gas-phase dissociative electron attachment e⁻ + Zn(nPr) → Zn + nPr⁻ by ωB97M-V//ωB97X-D3(BJ) (remark: not checked against measurements) → thermochemical threshold at 0 K 0.53 eV